{"compound": "cubic Sr2NiAsO6", "space_group": "#225", "method": "r²SCAN", "Curie Weiss temperature [K]": -72}
{"compound": "tetragonal FeIrAl2", "space_group": "#123", "method": "r²SCAN", "Curie Weiss temperature [K]": -269}
{"compound": "NbFeNiGa", "space_group": "I-4m2", "method": "r²SCAN", "remark": "With all its spins parallel, the crystal lies 26 meV per spin above this order in r2SCAN, which is far more than in the model. So its spins don't follow the model, and none of these values can be relied on", "Curie Weiss temperature [K]": 436}